Computed values

MgZn3Se4 [P3m1]
functional: GGA-PBE
ρ_calc: 4.555 g/cm³
average nearest-neighbor distance: 2.496 Å
unit-cell parameter a: 4.097 Å
cell length c: 13.45 Å
avg. NN distance at the Se site (4 neighbors): 2.514 Å

scandium tantalate [P-4m2]
functional: GGA-PBEsol
ρ_calc: 7.697 g/cm³
average nearest-neighbor distance: 2.015 Å
unit-cell parameter a: 3.486 Å
cell length c: 5.148 Å
avg. NN distance at the Sc site (4 neighbors): 2.052 Å